{"compound": "LaAgO₂", "space_group": "P6₃/mmc", "method": "DFT-r2SCAN", "min. optical phonon freq. at Γ (imag. as negative) [1/cm]": 24.35, "mean high-frequency relative permittivity": 4.474, "directionally averaged long-wavelength refractive index": 2.115, "birefringence (ne − no)": -0.057}
{"compound": "zinc-blende GaAs", "space_group": "F-43m", "experiment": "cohesive energy = 155.5 kcal/mol (atomization energy per formula unit)", "method": "AFQMC", "atomization energy per atom [eV atom⁻¹]": 3.397}